First-principles data

* RhCo4Ga5 [P4/mmm]: HISS D(E) averaged from about 0.2 eV below to about 0.2 eV above EF 0.287 states/eV per atom, maximum site-projected spin moment 1.447 Bohr magnetons
* Mn6Co5Pt(001) [Immm], 18.2 Å slab: HSE06 D(E) averaged from about 0.2 eV below to about 0.2 eV above EF 0.433 states/eV per atom, spin polarization ratio near the Fermi energy -42.48 %, maximum site-projected spin moment 4.036 Bohr magnetons
* HfPd2Au(110) [P4/mmm], 7.3 Å slab: BLYP D(E) averaged from about 0.2 eV below to about 0.2 eV above EF 0.422 states/eV per atom
* Ca2In(010) [Pnma], 5.3 Å slab: r2SCAN D(E) averaged from about 0.2 eV below to about 0.2 eV above EF 0.610 states/eV per atom